Formula  Method  Remark  Result
NHNH_ad → 2 NH_ad on Ru(10-15)  optB88-vdW//rev-vdW-DF2  the same calculation in rev-vdW-DF2 missed its lab check  forward activation barrier from the adsorbed reactant 0.62 eV; apparent activation barrier, referenced to the gas-phase reactant -2.45 eV
reaction MoHCp2* → MoH(Cp)* + (Cp)* on Mo(321)  optB88-vdW//rev-vdW-DF2  the same calculation in rev-vdW-DF2 missed its lab check  forward activation barrier from the adsorbed reactant 0.19 eV